DFT results

ullmannite-type PdSbS by r²SCAN => magnetic moment 0.00 μ_B/atom
LaAg5F8(110) (space group I-4m2, #119) by r²SCAN (remark: may be polar) => specific surface energy 0.46 J/m^2
NiPdGe2 (space group Pmc21) by r²SCAN => mean atomic volume 14.7 Å^3/atom
FeCo7 (space group Im-3m) by GGA-PBEsol (remark: the magnetic order is undecided) => magnetic moment 1.82 μ_B/atom
Bi3PtGe6O18 (space group P1, #1) by r²SCAN => theoretical density 6.26 g/cm^3, ΔE vs. competing phases 117 meV atom⁻¹, cohesive energy of the solid 4.59 eV/atom
UCo2 (space group Fd-3m, #227) by GGA-PBEsol => shear modulus μ 81 GPa, E 218 GPa
Zr2CdSn3 (space group Pmma), no spin by r²SCAN => mean atomic volume 22.6 Å^3/atom
CrC (space group Fm-3m), no spin by r²SCAN => theoretical density 6.40 g/cm^3, cohesive energy of the solid 5.27 eV/atom, D(E_F) 1.005 per eV per atom